Simulation summary

Q: What does GFN1-xTB (tight binding) give for neutral lithium at an interstitial site (Li_i) in ordered Ge0.125Si0.875 in Amm2 (calculated in a cell of 32 atoms)?
A: The calculated widest gap near the Fermi level is 0.236 eV and the calculated gap between filled and empty levels is 0.000 eV.